DFT results

crystal	space group	method	remark	energy of mixing from TiO and TiSe in the P-6m2 structure [meV/atom]
Ti2SeO	P-62m	MACE-MPA-0 (machine-learned potential)	doubtful: the cell and its end members may not have kept one structure	420.5